Computed values

compound, case, method, remark, "molecular surface concentration (3.46 or 4.33, whichever has the lower energy per molecule) [molecules/nm²]"
pristine (110) face of NiAl, "ordered monolayer of the phosphonic acid C4H11O3P (R-PO(OH)2 → RPO3* + H2, R = butyl)", optB88-vdW on rev-vdW-DF2 geometries, "this kind of calculation missed its lab check; at one density or more, the molecules pull a cation off the surface, and may etch it", 3.46